First-principles data

Compound  Space group  System  Theory  Remark  Result
iridium  Fm-3m, cubic  B step edge (close-packed, triangular microfacet) on the (111) face, unreconstructed, monatomic step, from vicinal (553), terrace width 10.2 Å  RPBE on rescaled PBEsol geometries  such dipoles came out smaller than the few measured ones  step dipole moment per period (positive if it lowers the work function) 0.211 D
H/Ru(0001) (1 ML, fcc hollow)  -  O atom (bonded to N) of intact adsorbed NO, coverage = 0.99/nm2  PBEsol ΔSCF on r2SCAN+rVV10 geometries  not checked against measurements; a bond of the surface opens  core-level O 1s binding-energy shift (relative to O bonded to 2 H in gaseous H2O, after adding the adsorbate-free surface's work function) -4.23 eV